Compound	Space group	System	Functional	Ionization potential [eV]
SrSc2S4 (101) surface	Pnma	outermost layer S, subsurface ScS, from the bulk band edges	DFT (r2SCAN)	6.06